{"compound": "Cs6CdZnBr10", "space_group": "I-42m", "system": "+3% biaxial strain in the (001) plane", "method": "PET-OMAD-S (machine-learned potential)", "strain energy [meV atom⁻¹]": 2.580, "mean biaxial stress (tension positive) [GPa]": 0.336}
{"compound": "Al7P3As2Sb2", "space_group": "R3m", "system": "-4.5% biaxial strain in the (0001) plane, other dimensions held", "method": "WC", "strain energy [meV atom⁻¹]": 54.62, "mean biaxial stress (tension positive) [GPa]": -8.537}